Computed values

alpha-Al₂O₃ [R-3c], Sc incorporated on the Al sublattice (Sc_Al), q = +1, S = 1/2, approximately C1 symmetry by DD-PBE0 on HSE06 geometries => total aluminum spin population -0.02 electrons, total oxygen spin population 1.02 electrons, total scandium spin population 0.00 electrons
a-In-Ga-O (cation ratio In:Ga = 1:5), Ga atom (neighbours O at 1.84, 1.84, 1.85 and 1.87 Å; nearest metal Ga at 3.06 Å; 4.77 Å from the defect) at an O vacancy with one H 3.1 Å away (charge 0; as a hydroxyl; the missing O was bonded to 1 In and 2 Ga; the metals nearest to the vacant site are Ga at 1.5 Å, Ga at 1.5 Å, Ga at 3.0 Å, In at 3.0 Å and In at 3.4 Å) by r2SCAN meta-GGA (remark: a learned potential made the glass; this form is never the stable one in HSE06) => s-projected atomic spin population (PAW sphere) 0.007 electrons, p-orbital spin population in the atom's PAW sphere 0.003 electrons, d contribution to the atomic spin moment inside the PAW sphere 0.001 electrons
Mo₃Si [Pm-3n], vacancy-mediated Ca diffusion, on the Mo sublattice, in a pair with one Mo vacancy by r2SCAN meta-GGA (remark: not checked against measurements) => binding energy of the solute–vacancy pair (positive values mean binding) 1.62 eV
SiClF adsorbed on Mo/Si-terminated tetragonal MoSi2(110) by rev-vdW-DF2 => total net Bader charge summed over the adsorbate atoms -0.50 e, work function shift on adsorption at 1 adsorbate per 1.25 nm² 0.39 eV
P21/c monoclinic phase of Hf₀.₅Zr₀.₅O₂ with Ge dopants on 3.12% of cation sites and Ce co-dopants on 3.12%, cell and ions relaxed to zero stress, single Hf₁₅Zr₁₅GeCeO₆₄ SQS cell by HSE06 on r2SCAN+rVV10 geometries (remark: not checked against measurements) => highest occupied state relative to that of the ferroelectric Pca2_1 phase (anion alignment) 0.04 eV, ΔE_CBM vs polar Pca21 phase (anion alignment) 0.15 eV
the reaction HCOOH* → HCOO* + H* on Rh(211) precovered with 1.7 hfac per nm², 1.78 nm² cell, hfac: hexafluoroacetylacetonate by RPBE//rev-vdW-DF2 (remark: the layer has a lower arrangement that the search missed; the search may have missed a lower arrangement of the layer; any barrier to entering the layer is left out) => E_TS − E(gas-phase reactant) 0.39 eV
4H-SiC, Ti incorporated on the Si sublattice adjacent to P incorporated on the C sublattice (Ti_Si–P_C), lowest formation energy configuration for each q by HSE06 hybrid DFT (remark: not checked against measurements) => lowest principal elastic dipole moment at charge +1 and E_F = E_v (positive sign: defect expands the lattice) 6.8 eV, middle of the three eigenvalues of the elastic dipole P, charge state q = +1, Fermi level pinned at the VBM, P > 0 for expansion 29.3 eV, highest principal component of the elastic dipole tensor, P_max (charge state +1, Fermi level at the valence band maximum, positive for expansion of the host) 29.3 eV
a free-standing (001) film of 6 cation layers cut from monoclinic (P21/c) ZrO2, 2×1 cell, bare, doped with 1 Ca for Zr and 1 O vacancy per 54 Å² cell, dopants in the outermost cation layer by r2SCAN+rVV10 (remark: not checked against measurements) => mean doping-induced bond-vector change in cation layer 1 from the dopant-side face 0.65 Å, mean doping-induced bond-vector change in cation layer 2 from the dopant-side face 0.28 Å, mean doping-induced bond-vector change in cation layer 3 from the dopant-side face 0.12 Å, mean doping-induced bond-vector change in cation layer 4 from the dopant-side face 0.06 Å, mean doping-induced bond-vector change in cation layer 5 from the dopant-side face 0.04 Å, mean doping-induced bond-vector change in cation layer 6 from the dopant-side face 0.03 Å
Ba-substituted m-phase ZrO₂ (P21/c) with a Ba cation fraction of 6.25% and a compensating O-vacancy fraction of 3.12%, in-plane cell vectors of the polar phase's (111) plane scaled by 0% biaxial strain, own orientation of lowest energy, one special quasi-random Zr₃₀Ba₂O₆₂ cell by r2SCAN meta-GGA (remark: not checked against measurements; the monoclinic phase is strongly distorted) => film energy relative to the polar orthorhombic phase (Pca2_1) film 47.2 meV per formula unit
alpha-quartz GeO₂ [P3₁21], Alᵢ migration, path: the lowest for long-range travel, charge +1 by r2SCAN meta-GGA (remark: not checked against measurements) => diffusion barrier at -1.5% volume change under isotropic (hydrostatic) strain 2.447 eV, diffusion barrier at +1.5% volume change under isotropic (hydrostatic) strain 2.676 eV, diffusion barrier at -2% equibiaxial strain in the (001) plane 2.327 eV, diffusion barrier at +2% equibiaxial strain in the (001) plane 2.808 eV, E_m under [100] uniaxial stress at -1% strain (most favourable orientation) 2.495 eV, E_m under [100] uniaxial stress at +1% strain (most favourable orientation) 2.577 eV
SnF₄(001) slab, reaction Sn(CH3COO)2* + 2 F* → Sn vacancy + SnF2(CH3COO)2(g) at a top Sn atom (originally bonded to 6 F), lateral cell area of 1.65 nm² by rev-vdW-DF2//r2SCAN+rVV10 (remark: not checked against measurements) => energy to desorb the etch product 2.91 eV
amorphous Ga-Zn oxide (Ga:Zn = 1:5), Zn atom (neighbours O at 1.90, 1.92, 1.92 and 2.03 Å; nearest metal Zn at 2.88 Å; 2.3 Å from the defect) at interstitial H (charge +1; as a hydroxyl; nearest metals Zn at 2.3 Å, Zn at 2.3 Å, Zn at 2.4 Å, Zn at 2.6 Å and Zn at 2.9 Å) by HSE06 ΔSCF on r2SCAN geometries (remark: not checked against measurements; a learned potential made the glass; without the cell's charged background, about 0.2 eV higher per unit of positive charge) => Zn 2p binding energy relative to the average for zinc in the defect-free film -0.23 eV